DFT results

Task: estimate the r2SCAN result for the (100) facet of Pd₇Mn (Fm-3m) (slab: large).
Answer: r²SCAN ΔE_ads(S) -2.41 eV

Q: What does r2SCAN give for the (111) surface of Sc3In (Pm-3m) (slab: large)?
A: The r²SCAN ΔE_ads(S) is -3.63 eV.

Task: estimate the r2SCAN result for MgLa₂Si₂ (P4/mbm) (remark: −3.38 eV on another face).
Answer: r²SCAN ΔE_ads(S) -2.76 eV

Q: What does r2SCAN give for CoNdSi₂ (Cmcm) (remark: −2.30 eV and −2.39 eV on other faces)?
A: The r²SCAN ΔE_ads(S) is -2.14 eV.